| crystal | space group | theory | B$_0$ [GPa] |
|---|---|---|---|
| NaLiSc$_2$Se$_4$ | I$\bar{4}$ | GGA-PBEsol | 29 |